DFT results

Cu2HfP2 in No. 164, -1.5% biaxial strain in the (0001) plane by DFT-HSE06 => lowest Γ-point phonon frequency excluding acoustic modes (imaginary reported as negative) 111.1 1/cm